First-principles data

AlN, (110) film, about 11 Å thick
functional: PW91
CBM depth below vacuum: 2.9 eV